Crystal, Functional, Remark, Result
"SrO (100) on Cu2ZnSnS4 (001), fit 2", r2SCAN+rVV10 with HSE06 band edges, -, valence band offset (SrO relative to Cu2ZnSnS4) -1.86 eV; conduction band offset (SrO relative to Cu2ZnSnS4) 1.59 eV
SiO2 (001) [P4_12_12] on TaON (100), r2SCAN+rVV10 with HSE06 band edges, -, valence band offset (SiO2 relative to TaON) -1.62 eV; conduction band offset (SiO2 relative to TaON) 2.86 eV
SrTa2O6 (001) on PbSe (110), r2SCAN+rVV10 with HSE06 band edges, -, valence band offset (SrTa2O6 relative to PbSe) -3.35 eV; conduction band offset (SrTa2O6 relative to PbSe) 1.14 eV
Bi2MoO6 (100) on WSe2 (0001), r2SCAN+rVV10 with HSE06 band edges, -, valence band offset (Bi2MoO6 relative to WSe2) -2.06 eV; conduction band offset (Bi2MoO6 relative to WSe2) -0.428 eV
C2/m Sb2AsS2(20-1) on Fdd2 Sr3P4(110), r2SCAN+rVV10 with HSE06 band edges, -, valence band offset (Sb2AsS2 relative to Sr3P4) 0.370 eV; conduction band offset (Sb2AsS2 relative to Sr3P4) -0.524 eV
Pnma MoO3(100) on Pnma NaMgF3(010), r2SCAN+rVV10 with HSE06 band edges, -, valence band offset (MoO3 relative to NaMgF3) -0.554 eV; conduction band offset (MoO3 relative to NaMgF3) -6.96 eV
"LiI (100) on Ba2SnO4 (001), fit 2", r2SCAN+rVV10 with HSE06 band edges, -, valence band offset (LiI relative to Ba2SnO4) -0.176 eV; conduction band offset (LiI relative to Ba2SnO4) 0.366 eV
monoclinic Ga2O3 (100) on AlAs (110), r2SCAN+rVV10 with HSE06 band edges, -, valence band offset (Ga2O3 relative to AlAs) -3.03 eV; conduction band offset (Ga2O3 relative to AlAs) -0.845 eV
tetragonal GeO2 (100) on HgCdTe2 (100) [zincblende (110)], r2SCAN+rVV10 with HSE06 band edges, -, valence band offset (GeO2 relative to HgCdTe2) -3.93 eV; conduction band offset (GeO2 relative to HgCdTe2) -0.614 eV
ferroelectric orthorhombic ZrO2 (100) on Bi2Se3 (0001), r2SCAN+rVV10 with HSE06 band edges, -, valence band offset (ZrO2 relative to Bi2Se3) -1.99 eV; conduction band offset (ZrO2 relative to Bi2Se3) 3.29 eV
R-3m TlErS2(0001) on P63mc CdSe(11-20), r2SCAN+rVV10 with HSE06 band edges, 4f levels left out, valence band offset (TlErS2 relative to CdSe) 1.31 eV; conduction band offset (TlErS2 relative to CdSe) 1.66 eV
R-3m RbLuO2(10-14) on Fm-3m NaF(100), r2SCAN+rVV10 with HSE06 band edges, -, valence band offset (RbLuO2 relative to NaF) 3.69 eV; conduction band offset (RbLuO2 relative to NaF) 0.0223 eV
I4/mcm RbN3(100) on P63/mmc MoTe2(0001), r2SCAN+rVV10 with HSE06 band edges, -, valence band offset (RbN3 relative to MoTe2) -1.09 eV; conduction band offset (RbN3 relative to MoTe2) 3.26 eV
ScPdSb (100) on Ca4Al6O13 (100), r2SCAN+rVV10 with HSE06 band edges, -, valence band offset (ScPdSb relative to Ca4Al6O13) 4.10 eV; conduction band offset (ScPdSb relative to Ca4Al6O13) -1.09 eV
HgCdTe2 (100) [zincblende (110)] on BeF2 (10-11), r2SCAN+rVV10 with HSE06 band edges, -, valence band offset (HgCdTe2 relative to BeF2) 6.01 eV; conduction band offset (HgCdTe2 relative to BeF2) -4.62 eV
SrO2 (001) on BaSnO3 (100), r2SCAN+rVV10 with HSE06 band edges, -, valence band offset (SrO2 relative to BaSnO3) 0.543 eV; conduction band offset (SrO2 relative to BaSnO3) 2.66 eV